Calculated properties

## yavapaiite-type SrGe(PO4)2 [No. 12], free holes
HSE06 + SOC results
thermopower S with 1e+18 carriers/cm³ at 900 K: 778 uV/K
thermopower S with 1e+19 carriers/cm³ at 900 K: 580 uV/K
thermopower S with 1e+20 carriers/cm³ at 900 K: 382 uV/K
thermopower S with 1e+21 carriers/cm³ at 900 K: 186 uV/K

## HgZn2Te3 [No. 9]
r2SCAN+rVV10 results
Zn–Te nearest-neighbor distance: 2.62 Å
Hg–Te nearest-neighbor distance: 2.81 Å

## Rb2Pd3S4 [No. 69], free holes
r2SCAN + SOC results
remark: The undoped crystal's own electrons and holes change the coefficient by 10 μV/K or more up to 10¹⁸ per cm³ at 900 K, and the second set's often at heavier doping and lower temperature too. Those values hang on the gap, and on giving electrons and holes the same relaxation time. r2SCAN usually makes a gap too narrow. HSE06 gives these bands a gap of 2.20 eV
maximum power factor per unit relaxation time (PF/τ) at 300 K: 8.2 ×10¹⁰ W/(m K² s)
maximum power factor per unit relaxation time (PF/τ) at 600 K: 13 ×10¹⁰ W/(m K² s)
maximum power factor per unit relaxation time (PF/τ) at 900 K: 14 ×10¹⁰ W/(m K² s)

## MgGe2O5 [P-1], at 600 K
r2SCAN results
cubic anharmonicity of the forces at classical thermal amplitudes as a percentage of the harmonic term: 19
Γ_4ph as a percentage of Γ_total for heat-carrying phonons: 11
percentage contribution of tunneling to thermal conductivity: 19

## Ag2HgSnS4 [No. 121], electron transport
HSE06 + SOC results
thermopower S with 1e+18 carriers/cm³ at 900 K: -390 uV/K
thermopower S with 1e+19 carriers/cm³ at 900 K: -207 uV/K
thermopower S with 1e+20 carriers/cm³ at 900 K: -77 uV/K

## Cu(C4H4N2)(SCN) [P21], electrons
HSE06 + SOC results
remark: The electrons are so heavy that they may hop rather than move in bands, which the calculation assumes
thermopower S with 1e+18 carriers/cm³ at 600 K: -796 uV/K
thermopower S with 1e+19 carriers/cm³ at 600 K: -598 uV/K
thermopower S with 1e+20 carriers/cm³ at 600 K: -400 uV/K
thermopower S with 1e+21 carriers/cm³ at 600 K: -200 uV/K

## SrBi2O3(TeO3) [No. 146]
r2SCAN results
remark: without LO-TO splitting
highest phonon wavenumber at q = 0 (without LO–TO splitting): 702 cm^-1

## BaAg2GeSe2S2 [C2], electrons
r2SCAN + SOC results
remark: The undoped crystal's own electrons and holes change the coefficient by 10 μV/K or more up to 10¹⁸ per cm³ at 900 K, and the second set's often at heavier doping and lower temperature too. Those values hang on the gap, and on giving electrons and holes the same relaxation time. r2SCAN usually makes a gap too narrow. HSE06 gives these bands a gap of 1.29 eV
thermopower S with 1e+18 carriers/cm³ at 300 K: -427 uV/K
thermopower S with 1e+19 carriers/cm³ at 300 K: -235 uV/K
thermopower S with 1e+20 carriers/cm³ at 300 K: -82 uV/K
thermopower S with 1e+21 carriers/cm³ at 300 K: -34 uV/K

## SbF5 [C2/c]
r2SCAN+rVV10 results
axial strain εa (%) at a volume strain of 1%: 0.33
percent change in lattice parameter b per 1% change in volume: 0.51
percent change in lattice parameter c per 1% change in volume: 0.12

## terlinguaite (Hg2OCl)
r2SCAN results
rms vibrational amplitude of mercury along a single axis at T = 0 K: 0.038 Å
rms vibrational amplitude of oxygen along a single axis at T = 0 K: 0.059 Å
rms vibrational amplitude of chlorine along a single axis at T = 0 K: 0.064 Å

## MgCd4S5 [No. 82], evaluated at temperature T = 300 K
r2SCAN+rVV10 results
lattice thermal conductivity (κl) along [100]: 7.2 W/(m·K)
LTC along the b-axis: 7.2 W/(m·K)
κL along c: 5.8 W/(m·K)

## eta-Nb3Ni2Si, XPS Ni 2p signal, reference: NiAl, in space group 221
r2SCAN results
binding energy EB (EF = 0): 852.84 eV
core-level shift: 0.04 eV
core-level binding energy shift due to initial-state effects: 0.31 eV
screening contribution to the core-level shift: -0.27 eV

## O1-nickel dioxide [No. 164]
HSE06 results
high-frequency dielectric constant ε∞: 8.97
refractive index n: 3.00
birefringence δ: 1.569
normal-incidence reflectance below the band gap: 0.249
electronic polarisability: 5.01 Å³ per formula unit

## FeVMoO7 [No. 2]
HSE06 results
high-frequency dielectric constant ε∞: 4.00
refractive index n: 2.00
birefringence δ: 0.141
normal-incidence reflectance below the band gap: 0.111
electronic polarisability: 17.2 Å³ per formula unit

## Cs2CoF6 [Fm-3m]
r2SCAN+U and HSE06 results
static dielectric constant κ: 4.8

## LuYO3 [No. 5]
r2SCAN results
elastic stiffness constant C44: 78.6 GPa
elastic stiffness constant C55: 58.9 GPa
elastic stiffness constant C66: 78.5 GPa
elastic stiffness constant C15: 0.3 GPa
elastic stiffness constant C25: 0.0 GPa
elastic stiffness constant C35: 0.2 GPa

## NiPdF6 [No. 148], evaluated at temperature T = 300 K
r2SCAN+U results
lattice thermal conductivity along the a axis within a single 100 nm grain: 7.6 W/(m·K)
lattice thermal conductivity along the b axis within a single 100 nm grain: 7.6 W/(m·K)
phonon thermal conductivity in the c direction inside one 100 nm grain: 11 W/(m·K)

## wurtzite GaN [P63mc], electrons
HSE06 + SOC results
thermopower S with 1e+18 carriers/cm³ at 900 K: -435 uV/K
thermopower S with 1e+19 carriers/cm³ at 900 K: -243 uV/K
thermopower S with 1e+20 carriers/cm³ at 900 K: -89 uV/K

## ZnO2 (zinc peroxide) [No. 205]
r2SCAN results
vibrational free energy at 50 K: 67 meV/atom
vibrational free energy at 100 K: 65 meV/atom
vibrational free energy at 200 K: 57 meV/atom
vibrational free energy at 298 K: 41 meV/atom
vibrational free energy at 600 K: -44 meV/atom
vibrational free energy at 1000 K: -213 meV/atom

## AgPSe3 [No. 12]
r2SCAN and r2SCAN+rVV10 results
high-frequency dielectric constant ε∞: 10.2
lattice contribution to the static dielectric constant: 3.06
refractive index n: 3.20
birefringence δ: 0.535
normal-incidence reflectance below the band gap: 0.274
electronic polarisability: 21.1 Å³ per formula unit

## Gd3InO6 [No. 148]
PBEsol results
frequency of the most intense IR-active phonon: 316 cm^-1
intensity of the strongest IR band: 1880 km/mol
sum of infrared (IR) band intensities: 7908 km/mol
largest ωLO among the polar modes: 583 cm^-1

## Bi3ScS6 [No. 11], evaluated at temperature T = 300 K
r2SCAN+rVV10 results
cubic anharmonicity of the forces at classical thermal amplitudes as a percentage of the harmonic term: 18
Γ_4ph as a percentage of Γ_total for heat-carrying phonons: 12
percentage contribution of tunneling to thermal conductivity: 37

## Mg2ZnN2 [No. 139], free holes
r2SCAN + SOC results
remark: The undoped crystal's own electrons and holes change the coefficient by 10 μV/K or more up to 10¹⁸ per cm³ at 600 K and up to 10¹⁹ at 900 K, and the second set's often at heavier doping and lower temperature too. Those values, of which some even have their sign reversed, hang on the gap, and on giving electrons and holes the same relaxation time. r2SCAN usually makes a gap too narrow. HSE06 gives these bands a gap of 1.33 eV
maximum power factor per unit relaxation time (PF/τ) at 300 K: 37 ×10¹⁰ W/(m K² s)
maximum power factor per unit relaxation time (PF/τ) at 600 K: 86 ×10¹⁰ W/(m K² s)
maximum power factor per unit relaxation time (PF/τ) at 900 K: 120 ×10¹⁰ W/(m K² s)

## BaSm2O4 [No. 62]
r2SCAN results
remark: 4f levels left out
theoretical VBM–CBM gap: 3.67 eV